Computed values

MgHg4Te5 (R3m) by DFT-r2SCAN -> lattice parameter a 4.640 Å, unit-cell parameter c 56.58 Å, density 6.917 g/cm3, avg. NN distance rNN 2.832 Å, shortest interatomic distance d_min 2.807 Å
Nb5Ru6Pt (C2/m) by DFT-r2SCAN -> lattice parameter a 8.056 Å, lattice constant b 12.77 Å, unit-cell parameter c 4.296 Å
AlIn₂As₃ (P3̄m1) by DFT-PBEsol -> lattice parameter a 3.913 Å, unit-cell parameter c 9.537 Å, density 6.321 g/cm3, avg. NN distance rNN 2.724 Å, shortest interatomic distance d_min 2.645 Å
RuCo2Cu (P4/mmm) by DFT-PBEsol -> lattice parameter a 3.631 Å, unit-cell parameter c 3.517 Å